Calculated properties

Within RPBE//r²SCAN+rVV10, the removal of one surface atom as SiCl(g) on Si(111), with one H on each top Si atom, after replacing 5.2 H per nm² by Cl (1.15 nm² cell) (remark: not checked against measurements; an upper bound) is found to have a removal energy (at the easiest site found, with any ligands taken from the surface) of 5.03 eV.